{"compound": "PbLaSOCl", "space_group": "Pm, monoclinic", "method": "SevenNet-0+D3(BJ) (machine-learned potential)", "volume [Å3/atom]": 25.2}
{"compound": "BiCdKCl6", "space_group": "P312, trigonal", "method": "PET-OMAD-S (machine-learned potential)", "G_Hill [GPa]": 5.11, "Young's modulus E in the Hill approximation [GPa]": 13.68, "elastic stiffness coefficient c11 [GPa]": 29.89, "elastic stiffness coefficient c12 [GPa]": 18.03, "elastic stiffness coefficient c13 [GPa]": 10.08, "elastic stiffness coefficient c33 [GPa]": 12.07}
{"compound": "Al2Co3", "space_group": "R-3m, rhombohedral", "method": "HSE06 hybrid DFT", "remark": "doubtful", "volume [Å3/atom]": 13.5}
{"compound": "Na2LiRbSeS", "space_group": "Imm2, orthorhombic", "method": "HSE06 hybrid DFT", "min. optical phonon freq. at Γ (imag. as negative) [cm-1]": -128.2}
{"compound": "LuGdO4", "space_group": "Cm", "method": "SevenNet-0 (machine-learned potential)", "bulk modulus B [GPa]": 129}
{"compound": "AuBiAs", "space_group": "P3m1", "method": "r2SCAN+SOC", "density of states within about 0.2 eV of the Fermi energy [states/eV per atom]": 0.490, "⟨vF⟩ [10⁵ m/s]": 7.963}
{"compound": "Al3Ag2Sr", "space_group": "P6/mmm, hexagonal", "method": "DFT (PBEsol)", "volume [Å3/atom]": 19.8}
{"compound": "lithium niobate-type magnesium titanate", "system": "biaxially strained by -1% in the (10-10) plane", "method": "DFT (PBEsol)", "static relative permittivity": 23.8, "experiment": "unstrained MgTiO3 (R-3): static permittivity = 17"}
{"compound": "CuAsN2", "space_group": "I-42d, tetragonal", "method": "GW (G0W0@HSE06)", "theoretical minimum direct energy gap [eV]": 1.256}
{"compound": "AgScBaS2Se", "space_group": "Cmcm, orthorhombic", "method": "r2SCAN meta-GGA", "mean high-frequency relative permittivity": 6.822, "static refractive index n(0) averaged over directions": 2.612}
{"compound": "LaHf2Hg3In6", "space_group": "C2/m", "method": "HSE06 hybrid DFT", "theoretical band gap [eV]": 0.00}
{"compound": "CaSiSeO6", "space_group": "P312, trigonal", "method": "HISS+SOC", "elastic stiffness coefficient c33 [GPa]": 183.2, "elastic stiffness coefficient c44 [GPa]": 58.94, "Hill-averaged Poisson ratio": 0.260, "longitudinal wave velocity of the polycrystalline aggregate [km/s]": 7.978, "polycrystalline transverse sound velocity [km/s]": 4.543, "Debye temperature ΘD from the average sound velocity [K]": 680.8}